Computed values

crystal, space group, system, functional, remark, result
Ca3Ni2Ga3(010) surface, C2/m, thickness t = 10.2 Å, PBEsol, -, electron work function 3.59 eV
Hf2Zr3N4, P-3m1, "(10-11) surface, 5.4 Å film", PBEsol, -, specific surface energy 2.34 J/m^2
Mn2GeBr6, C2/m, "atomically thin sheet, layer count 1", HISS, -, electron effective mass m* 0.45 m_e
Mg2Au3Ag3Hg, Cm, -, r2SCAN-L, doubtful: it includes the strain energy of another functional's geometry, ΔHf -0.19 eV/atom
double perovskite Sc2MnNiO6(010) surface, -, thickness t = 10.7 Å, HISS, not the ground state, maximum site-projected spin moment 2.793 μ_B
TiNb3B4, Pmm2, "C(B) defect (site 4 of 4), 1 out of 16", r2SCAN, -, density of states within about 0.4 eV of the Fermi energy 0.239 states/eV per atom
Hf2PtNiSi2(11-20) surface, R3m, thickness t = 6.3 Å, LDA, doubtful: it includes the strain energy of another functional's geometry, specific surface energy 2.46 J/m^2
MgGa2SnAs4, I-42m, -, HSE06, -, calculated largest energy gap near the Fermi level 1.135 eV; calculated highest occupied to lowest unoccupied eigenvalue gap 1.135 eV
Ga3AlSeTe5(010) surface, Cm, thickness t = 6.2 Å, HISS, -, calculated energy gap 2.18 eV
Ge2SnF8, C2/m, "atomically thin sheet, layer count 1", optB88-vdW, -, orientationally averaged effective hole mass (harmonic average) 2.978 m_e
NbIr, -, "film, in (001) orientation,, approx. thickness 10 Å, Hf instead of the outermost Nb", r2SCAN, -, calculated energy gap 0.00 eV
AuCu7Sn8, P2/m, -, MS-B86bl, -, density of states within about 0.4 eV of the Fermi energy 0.326 states/eV per atom
Ti3TaCo8, P-4m2, "Fe substituting for Co (site 1 of 2), 6.25% Fe", PBEsol, doubtful, M_tot per cell 3.119 μ_B
Hf5VC2N4, P3m1, "neutral Vac(N) defect (site 4 of 4), supercell of 48 atoms", PBEsol, -, density of states within about 0.4 eV of the Fermi energy 0.308 states/eV per atom
TaNbRu4Rh2, P4/mmm, "W(Nb) defect, 1 out of 4", optB88-vdW, doubtful: it includes the strain energy of another functional's geometry, substitution energy 0.51 eV
Sc2AgSi2, P4/mbm, -, r2SCAN, -, unit-cell parameter a 6.672 Å; unit-cell parameter c 4.001 Å